First-principles data

According to GGA-PBEsol, InAlN$_{2}$ (indium aluminum nitride) (space group P$\bar{4}$m2, #115) (P = 1.5 GPa) has a softest optical mode frequency at q = 0 (negative if unstable) of 201.7 1/cm. At the optB88-vdW level, ZrTiSe4 (space group P2/m) shows a softest optical mode frequency at q = 0 (negative if unstable) of -82.27 1/cm.